crystal	space group	system	method	remark	result
dried amorphous SiO2, with strained, exposed Si and 1.4 free OH per nm²	-	C atom (in C9H17N2Zr; bonded to H, 2 C and Zr; one of 5 alike) of reacted ZrCp(NMe2)3 (split into C9H17N2Zr (on O) and C2H6N (on Si)), coverage 0.69 per nm²	PBEsol ΔSCF on r2SCAN+rVV10 geometries	its lab check passed, but had no case like this; one small patch, and a learned potential made the glass; the surface is metastable, as it has a lower form; other products may be lower	carbon 1s ionisation energy referred to the adsorbate-free surface's vacuum level after calibration against a single measured line 289.89 eV
Pca2_1 HfO2 (011) slab in vacuum (8 cation layers)	-	polarization along c, H2O adsorbed on both sides, 1 per side per 37 Å² surface cell	PBEsol on r2SCAN+rVV10 geometries	the same calculation in r2SCAN+rVV10 missed its lab check; includes the effect of the field from its faces' net charge; rough, as the bare film leaves this phase	energy of adsorption on the initially bare film, per H2O (negative when energetically favoured) -0.969 eV
InGaZnO4 in the amorphous state	-	O atom (bonded to 1 In, 1 Ga and 2 Zn; 3.83 Å from the defect) at interstitial H (charge -1; as H on metal; nearest metals Ga at 1.8 Å, In at 2.0 Å, Zn at 2.3 Å, Ga at 2.9 Å and In at 3.2 Å)	LAK on r2SCAN geometries	such values missed their lab check; a learned potential made the glass; usually not the lowest form at this charge; includes a lasting rearrangement of the glass	oxygen-17 quadrupolar coupling C_Q -1.03 MHz
H/Si(100)-(2×1) (1 H per dimer atom) + HCl (2.5 nm⁻²)	-	recoil ejection of Cl from the surface, outward normal impulse on an outermost chlorine atom bound to 1 surface silicon atom, recoil energy 4.792 eV, one trajectory in a 1.18 nm² simulation cell at 0 K	r2SCAN molecular dynamics	-	greatest atomic displacement in the substrate at the instant the recoiling Cl2(SiH) escapes 0.25 Å
a 3-atom Ir cluster on Ru(0001)	-	lowest form found, unreacted with the surface	RPBE	the same calculation in r2SCAN+rVV10 missed its lab check	per-atom dissociation energy of the supported cluster into isolated adatoms 0.29 eV; energy to remove one atom from the cluster as an isolated adatom 0.57 eV; ΔE per atom relative to bulk metal 0.81 eV; E_bind per atom, free-atom reference (positive = stable) 5.72 eV
β-trisilicon tetranitride	P6_3/m, #176	C–Mg complex (C_{Si}–Mg_{Si}), net charge 0 e	r2SCAN	-	Bader charge on a single Si atom at 3.8 Å from the defect centre 3.08 e; Bader charge on a single Si atom at 4.0 Å from the defect centre 3.09 e; Bader charge on a single Si atom at 4.2 Å from the defect centre 3.08 e; Bader charge on a single Si atom at 4.5 Å from the defect centre 3.08 e
Mo	Im-3m	vanadium (V, which isn't a vacancy) on Mo's site next to a vacancy of Mo, in the lowest form on its migration path	PBEsol	a rival form or path lies close; this method missed its lab check	P_min, lowest principal value of the elastic dipole tensor P_ij (P > 0 for expansion) -14.4 eV; median of the three elastic dipole tensor eigenvalues (positive when the crystal tends to expand) -14.3 eV; highest principal component of the elastic dipole tensor, P_max (positive for expansion of the host) -14.0 eV